Computed values

clean AlN(10-10) surface, N atom (in C2H6N; bonded to H and 2 C, and to Al of the surface) of reacted Sn(NMe2)4 (split into C4H12N2Sn (on Al and N), C2H6N (on Al and N) and C2H6N (on Al)), coverage 0.59 × 10¹⁴ cm⁻² / r2SCAN+rVV10 (remark: other products may be lower) / N-H bond distance: 1.03 angstrom / minimum N–C bond length: 1.48 angstrom / maximum N–C bond length: 1.50 angstrom / N–Al bond length to the surface: 2.02 angstrom / vertical distance above the highest heavy atom of the adsorbate-free surface: 1.6 angstrom
zinc-blende GaP, N-H pair (N_P–H_i), charge state +1, C_3v symmetry / HSE06 at r2SCAN's lattice / defect bond length d_N-H from a single-k-point calculation in the 64-site supercell: 1.021 angstrom
GaN(0001) with its top Ga layer fully capped by OH and H2O in a 3:1 ratio, N atom (in C5H16NSi, which has no bond to the surface; bonded to H, 2 C and Si; donating an H bond to O) of reacted SiMe3(NMe2) (turned into C5H16NSi (with H from the slab, with no bond to the surface)), coverage 0.95 × 10¹⁴ cm⁻² / r2SCAN+rVV10 (remark: the slab has an unscreened polarization field; the surface is metastable, as it has a lower form; other products may be lower) / N-H bond distance: 1.08 angstrom / N-C bond distance: 1.49 angstrom / N-Si bond distance: 1.85 angstrom / hydrogen-bond distance from the donated H to the O acceptor: 1.58 angstrom / vertical distance above the highest heavy atom of the adsorbate-free surface: 2.4 angstrom
Rh(111) (clean surface), N atom (in NH; bonded to H, and to 3 Rh of the surface) of the adsorbed product of the step NH2* → NH* + H* (earlier: NH2 is adsorbed alone), coverage 1.01 × 10¹⁴ cm⁻² / r2SCAN+rVV10 (remark: the product may have lower forms) / N-H bond distance: 1.02 angstrom / N–Rh bond length to the surface: 1.97 angstrom / vertical distance above the highest heavy atom of the adsorbate-free surface: 1.3 angstrom